Task: estimate the DD-PBE0 on HSE06 geometries result for the vacancy–nitrogen complex (V(B)–N(B)) in h-BN (at the measured lattice, charge +1, spin 1, about C2v symmetry, nucleus: B with 3 N at 1.43 to 1.46 Å, 2.37 Å from the atom with the most spin, mean of 2 alike).
Answer: a_iso(¹¹B) -0.65 MHz, dipolar hyperfine coupling T of ¹¹B (A∥ = a_iso + 2T) 1.06 MHz, e²qQ/h for ¹¹B 3.46 MHz and Voronoi atomic spin population ρ 0.040 electrons